| formula | system | functional | remark | result |
|---|---|---|---|---|
| a-InGaZnO (In:Ga:Zn = 5:1:6) | In atom (bonded to 6 O at 2.13 to 2.36 Å), defect-free, quenched sample 7 | r2SCAN with semicore states | such values missed their lab check, which had only other elements; a learned potential made the glass | ¹¹⁵In nuclear quadrupole coupling constant (C_Q) 229 MHz |
| amorphous In-Zn-O with In:Zn = 2:1 | In atom (bonded to 5 O at 2.02 to 2.64 Å), defect-free, quenched sample 3 | r2SCAN with semicore states | such values missed their lab check, which had only other elements; a learned potential made the glass | ¹¹⁵In nuclear quadrupole coupling constant (C_Q) 435 MHz |
| amorphous In-Ga-O with In:Ga = 3:1 | In atom (bonded to 5 O at 2.04 to 2.22 Å), defect-free, quenched sample 5 | r2SCAN with semicore states | such values missed their lab check, which had only other elements; a learned potential made the glass | ¹¹⁵In nuclear quadrupole coupling constant (C_Q) 302 MHz |
| amorphous In<sub>2</sub>O<sub>3</sub> | In atom (bonded to 5 O at 2.03 to 2.18 Å), defect-free, quenched sample 6 | LAK on r2SCAN geometries | such values missed their lab check, which had only other elements; a learned potential made the glass | ¹¹⁵In nuclear quadrupole coupling constant (C_Q) 91 MHz |
| amorphous In-Ga-Zn oxide (In:Ga:Zn = 10:1:1) | In atom (bonded to 5 O; 3.95 Å from the defect) at an O vacancy (charge +2; the missing O was bonded to 3 In and 1 Zn; nearest metals In at 2.0 Å, Zn at 2.2 Å, In at 2.2 Å, In at 2.9 Å and Zn at 3.1 Å) | r²SCAN | such values missed their lab check, which had only other elements; a learned potential made the glass; includes a lasting rearrangement of the glass | ¹¹⁵In nuclear quadrupole coupling constant (C_Q) -336 MHz; quadrupolar asymmetry parameter η<sub>Q</sub> 0.56 |
| a-InGaZnO (In:Ga:Zn = 3:2:1) | In atom (bonded to 5 O; 2.68 Å from the defect) at interstitial H (charge -1; as H on metal; nearest metals In at 1.9 Å, In at 1.9 Å, Zn at 2.3 Å, In at 2.7 Å and Ga at 3.3 Å) | LAK on r2SCAN geometries | such values missed their lab check, which had only other elements; a learned potential made the glass; usually not the lowest form at this charge | ¹¹⁵In nuclear quadrupole coupling constant (C_Q) 209 MHz |
| a-InGaZnO<sub>4</sub> (cooling rate 3 K/ps) | In atom (neighbours O at 2.04, 2.08, 2.10 and 2.12 Å; nearest metal Zn at 3.16 Å; 3.95 Å from the defect) at an O vacancy (charge +2; the missing O was bonded to 3 Ga; nearest metals Ga at 1.6 Å, Ga at 2.1 Å, Ga at 2.7 Å, Ga at 2.7 Å and In at 3.2 Å) | LAK on r2SCAN geometries | such values missed their lab check, which had only other elements; a learned potential made the glass; includes a lasting rearrangement of the glass | ¹¹⁵In nuclear quadrupole coupling constant (C_Q) -212 MHz; quadrupolar asymmetry parameter η<sub>Q</sub> 0.40 |
| amorphous In-Ga-O with In:Ga = 1:2 | In atom (bonded to 5 O at 2.05 to 2.19 Å), defect-free, quenched sample 3 | r2SCAN with semicore states | such values missed their lab check, which had only other elements; a learned potential made the glass | ¹¹⁵In nuclear quadrupole coupling constant (C_Q) 187 MHz |
| amorphous In-Ga-O with In:Ga = 1:1 | In atom (bonded to 6 O; 3.22 Å from the defect) at interstitial H (charge +1; as a hydroxyl; nearest metals Ga at 2.4 Å, Ga at 2.5 Å, Ga at 2.5 Å, Ga at 2.6 Å and In at 3.2 Å) | LAK on r2SCAN geometries | such values missed their lab check, which had only other elements; a learned potential made the glass | ¹¹⁵In nuclear quadrupole coupling constant (C_Q) -50 MHz |
| amorphous In-Ga-O with In:Ga = 2:1 | In atom (bonded to 5 O at 2.03 to 2.13 Å), defect-free, quenched sample 5 | r2SCAN with semicore states | such values missed their lab check, which had only other elements; a learned potential made the glass | ¹¹⁵In nuclear quadrupole coupling constant (C_Q) 155 MHz |
| a-InGaZnO (In:Ga:Zn = 3:1:2) | In atom (bonded to 5 O; 3.95 Å from the defect) at interstitial H (charge -1; as a hydroxyl; nearest metals Ga at 2.4 Å, Ga at 2.5 Å, In at 2.6 Å, In at 2.7 Å and Zn at 3.2 Å) | HSE06 on r2SCAN geometries | such values missed their lab check, which had only other elements; a learned potential made the glass; it may ionize in a larger cell; metals trap two of the electrons, and in HSE06 such forms are almost never as stable as charge +1 | ¹¹⁵In nuclear quadrupole coupling constant (C_Q) -86 MHz |
| a-InGaZnO (In:Ga:Zn = 4:1:1) | In atom (bonded to 4 O; to 5 O without the defect; 2.48 Å from the defect) at an O vacancy holding two H (charge +2; as one H on metal and a hydroxyl; the missing O was bonded to 4 In; nearest metals In at 2.1 Å, In at 2.3 Å, In at 2.5 Å, In at 2.6 Å and Ga at 3.3 Å) | r²SCAN | such values missed their lab check, which had only other elements; a learned potential made the glass | ¹¹⁵In nuclear quadrupole coupling constant (C_Q) -274 MHz; quadrupolar asymmetry parameter η<sub>Q</sub> 0.68 |
| amorphous In-Zn-O with In:Zn = 5:1 | In atom (bonded to 6 O at 2.09 to 2.40 Å), defect-free, quenched sample 5 | r2SCAN with semicore states | such values missed their lab check, which had only other elements; a learned potential made the glass | ¹¹⁵In nuclear quadrupole coupling constant (C_Q) -232 MHz |
| a-InGaZnO (In:Ga:Zn = 3:1:1) | In atom (neighbours O at 2.06, 2.08, 2.29 and 2.35 Å; H at 1.75 Å; nearest metal Zn at 3.14 Å; 1.75 Å from the defect) at an O vacancy holding one H (charge -1; as H on metal; the missing O was bonded to 4 In; nearest metals In at 2.1 Å, In at 2.1 Å, In at 2.5 Å, In at 2.6 Å and In at 2.8 Å) | LAK on r2SCAN geometries | such values missed their lab check, which had only other elements; a learned potential made the glass; it may ionize in a larger cell; metals trap two of the electrons, and in HSE06 such forms are almost never as stable as charge +1; the sign means little, as η is near 1 | ¹¹⁵In nuclear quadrupole coupling constant (C_Q) 274 MHz; quadrupolar asymmetry parameter η<sub>Q</sub> 0.94 |
| amorphous In-Ga-O with In:Ga = 1:5 | In atom (bonded to 5 O at 2.08 to 2.27 Å), defect-free, quenched sample 6 | r2SCAN with semicore states | such values missed their lab check, which had only other elements; a learned potential made the glass | ¹¹⁵In nuclear quadrupole coupling constant (C_Q) -120 MHz |
| a-InGaZnO (In:Ga:Zn = 2:3:1) | In atom (bonded to 5 O; 2.88 Å from the defect) at interstitial H (charge +1; as a hydroxyl; nearest metals Ga at 2.6 Å, Zn at 2.6 Å, In at 2.7 Å, In at 2.7 Å and In at 2.7 Å) | r²SCAN | such values missed their lab check, which had only other elements; a learned potential made the glass; the structure isn't a minimum in HSE06; includes a lasting rearrangement of the glass | ¹¹⁵In nuclear quadrupole coupling constant (C_Q) 186 MHz; quadrupolar asymmetry parameter η<sub>Q</sub> 0.69 |
| a-InGaZnO (In:Ga:Zn = 5:1:3) | In atom (bonded to 6 O at 2.11 to 2.49 Å), defect-free, quenched sample 5 | r2SCAN with semicore states | such values missed their lab check, which had only other elements; a learned potential made the glass | ¹¹⁵In nuclear quadrupole coupling constant (C_Q) 360 MHz |
| amorphous In-Ga-Zn oxide (In:Ga:Zn = 2:1:1) | In atom (bonded to 6 O at 2.05 to 2.60 Å), defect-free, quenched sample 8 | r2SCAN with semicore states | such values missed their lab check, which had only other elements; a learned potential made the glass | ¹¹⁵In nuclear quadrupole coupling constant (C_Q) -224 MHz |
| a-InGaZnO (In:Ga:Zn = 1:2:1) | In atom (with a share of the trapped electrons; neighbours O at 2.06, 2.15, 2.33 and 2.64 Å; nearest metal Zn at 2.53 Å; 3.44 Å from the defect) at interstitial H (charge -1; as a hydroxyl; nearest metals Zn at 2.3 Å, Zn at 2.4 Å, Ga at 2.6 Å, Zn at 2.8 Å and Ga at 3.1 Å) | r²SCAN | such values missed their lab check, which had only other elements; a learned potential made the glass; metals trap two of the electrons, and in HSE06 such forms are almost never as stable as charge +1; the sign means little, as η is near 1 | ¹¹⁵In nuclear quadrupole coupling constant (C_Q) -386 MHz; quadrupolar asymmetry parameter η<sub>Q</sub> 0.95 |